Simulation summary

According to r2SCAN+D4, BiBr3 in P21/c has a max ν_NQR(²⁰⁹Bi) of 26.7 MHz.
At the r²SCAN level, TlPb2Nb3O10 in Pmc2_1 shows a magnetic moment of 0.0 Bohr magnetons per atom.
According to r2SCAN+rVV10, NaLaAu2Sb2 in P-3m1 has a volume per atom of 25 A^3/atom.
At the DD-RSH-CAM with spin-orbit coupling level, K2AuScI6 in P4/mmm shows a calculated E_gap of 2.0 eV.
At the r2SCAN+rVV10, from the Fermi surface level, BaNi2P4 in I4/mmm shows an average Drude plasma frequency of 3.64 eV.
According to r2SCAN+rVV10, CaIn4I4Br2 in P4/mnc has a shear elastic modulus of 9.5 GPa and an elastic modulus (E) of 24.2 GPa.
According to r2SCAN+D4, Zr2RhIrBi2 in P-4m2 has an E_form of -0.8 eV per atom.
According to r2SCAN with spin-orbit coupling, IrAsSe in Pmn2_1 has a spin splitting at the bottom of the conduction band with the r2SCAN meta-GGA of 1 meV, a VB-edge spin splitting Δv from r2SCAN of 106 meV, a Rashba parameter at the conduction band minimum (r2SCAN) of 0.09 eV Å and a valley splitting energy at the top of the valence band with the r2SCAN meta-GGA of 0.000 meV.